{"compound": "a-InGaZnO4 cooled at a rate of 270 × 10¹² K/s", "system": "O atom (bonded to 1 In, 1 Ga and 1 Zn at 1.82 to 2.11 Å), undefected host, quenched structure no. 6", "method": "r2SCAN with semicore states", "remark": "such values missed their lab check; a learned potential made the glass", "quadrupole coupling C_Q of ¹⁷O [MHz]": 5.43}